DFT results

Within r²SCAN, a Ge_B center (site 1 of 4) in ordered In0.5Al0.5B2N3 [P3m1, No. 156] (25% Ge-doped) is found to have an a-axis lattice constant of 2.864 angstrom, a c lattice constant of 15.18 angstrom, a mean shortest interatomic distance from the doping site of 1.703 angstrom and a change in average atomic volume of 11.63 %.

Within HSE06, an As_N center in LaCN2F [Cmcm, No. 63] (site fraction 1/20) is found to have an a-axis lattice constant of 3.850 angstrom, a b-axis lattice constant of 9.124 angstrom, a c lattice constant of 7.962 angstrom, a mean shortest interatomic distance from the doping site of 1.742 angstrom and a change in average atomic volume of 5.492 %.

Sc substituting for La in LaVO4 [P21/c] (1 in 4) was studied in GGA-PBEsol, where its a-axis lattice constant equals 6.654 angstrom, its b-axis lattice constant equals 7.131 angstrom, its c lattice constant equals 8.052 angstrom, its mean dopant–neighbour distance over the 9 closest atoms equals 2.465 angstrom and its change in average atomic volume equals -4.411 %.

An I_Se center (site 4 of 5) in ordered Hf0.8Zr0.2SSe [P3m1, No. 156] (site fraction 1/15) was studied in r2SCAN+D3(BJ), where its a-axis lattice constant equals 3.700 angstrom, its c lattice constant equals 30.42 angstrom, its mean dopant–neighbour distance over the 3 closest atoms equals 2.979 angstrom and its change in average atomic volume equals 0.868 %.

A Zn_Ni center (6-fold site) in CaCu5-type lanthanum pentanickel (6.67% Zn-doped) was studied in GGA-PBEsol, where its a-axis lattice constant equals 4.946 angstrom, its c lattice constant equals 3.923 angstrom, its mean dopant–neighbour distance over the 6 closest atoms equals 2.454 angstrom and its change in average atomic volume equals 1.377 %.

Within r²SCAN, a Fe_V center (site 2 of 3) in V5B6 [Cmmm, No. 65] (site fraction 1/20) is found to have an a-axis lattice constant of 2.963 angstrom, a b-axis lattice constant of 21.12 angstrom, a c lattice constant of 3.027 angstrom, a mean dopant–neighbour distance over the 7 closest atoms of 2.219 angstrom and a change in average atomic volume of -0.257 %.

A Si_As center (site 5 of 5) in ordered InP0.125As0.875 [Pmm2, No. 25] (site fraction 1/14) was studied in r²SCAN, where its a-axis lattice constant equals 4.269 angstrom, its b-axis lattice constant equals 8.600 angstrom, its c lattice constant equals 12.24 angstrom, its mean dopant–neighbour distance over the 4 closest atoms equals 2.582 angstrom and its change in average atomic volume equals -0.187 %.

Within r²SCAN, Fe10Si [C2/m, No. 12] is found to have an a-axis lattice constant of 11.75 angstrom, a b-axis lattice constant of 4.026 angstrom, a c lattice constant of 6.204 angstrom, a mass per unit volume of 7.670 g/cm³, a mean NN distance of 2.448 angstrom and a ∠(a, c) of the conventional cell of 120.1 °.

Within r²SCAN, a Sc_Ti center in NiAs-type titanium monosulfide (site fraction 1/18) is found to have an a-axis lattice constant of 3.284 angstrom, a c lattice constant of 6.427 angstrom, a mean dopant–neighbour distance over the 6 closest atoms of 2.528 angstrom and a change in average atomic volume of 1.201 %.

GaPO2S2 [P1, No. 1] was studied in HSE06, where its a-axis lattice constant equals 5.155 angstrom, its b-axis lattice constant equals 5.401 angstrom and its c lattice constant equals 5.461 angstrom.

Within r²SCAN, BaLaCuSe3 [Pnma, No. 62] is found to have an a-axis lattice constant of 11.28 angstrom, a b-axis lattice constant of 4.297 angstrom and a c lattice constant of 13.94 angstrom.

Within r²SCAN, a Sb_Sn center in La8CuSn2 [P-1, No. 2] (site fraction 1/6) is found to have an a-axis lattice constant of 5.274 angstrom, a b-axis lattice constant of 6.980 angstrom, a c lattice constant of 10.45 angstrom and a change in average atomic volume of -0.022 %.

Within HSE06, a Sn_Pb center in Na2PbI4 [Cmmm, No. 65] (25% Sn-doped) is found to have an a-axis lattice constant of 9.220 angstrom, a b-axis lattice constant of 13.12 angstrom, a c lattice constant of 4.610 angstrom, a mean dopant–neighbour distance over the 6 closest atoms of 3.198 angstrom and a change in average atomic volume of -0.343 %.

An Al_In center (site 2 of 2) in rhombohedral indium monoselenide (25% Al-doped) was studied in HSE06+D3, where its a-axis lattice constant equals 3.949 angstrom, its c lattice constant equals 25.62 angstrom, its mean dopant–neighbour distance over the 4 closest atoms equals 2.544 angstrom and its change in average atomic volume equals -4.118 %.

As substituting for Bi (site 2 of 4) in K2Bi8Se13 [P-1] (1 in 16) was studied in HSE06, where its a-axis lattice constant equals 4.182 angstrom, its b-axis lattice constant equals 12.28 angstrom, its c lattice constant equals 13.91 angstrom, its mean dopant–neighbour distance over the 6 closest atoms equals 2.864 angstrom and its change in average atomic volume equals -0.243 %.

Within r²SCAN, a Si_Sb center in ordered In0.5Al0.5P0.5Sb0.5 [Pmc21, No. 26] (site fraction 1/8) is found to have an a-axis lattice constant of 4.106 angstrom, a b-axis lattice constant of 7.396 angstrom, a c lattice constant of 7.026 angstrom, a mean dopant–neighbour distance over the 4 closest atoms of 2.521 angstrom and a change in average atomic volume of -1.705 %.